First-principles data

r2SCAN meta-GGA predicts that a (10-10)-oriented TiNbMo4Ru2 surface (space group #166) (film 3.8 angstroms in thickness) has a work function of 3.91 eV.
r2SCAN meta-GGA predicts that Pb3SnTeSSe2 (space group #12) (remark: doubtful) has a hole mass (harmonic mean over directions) of 0.160 m_e.
HSEsol gives a (101)-oriented Sc5Ru4Pt surface (space group #123) (film 12.5 angstroms in thickness) a calculated band gap of 0.00 eV.
DFT (PBEsol) predicts that Ta5Nb2Co6 (space group #166) has a lowest optical phonon at the zone centre (negative if imaginary) of 79.43 cm⁻¹.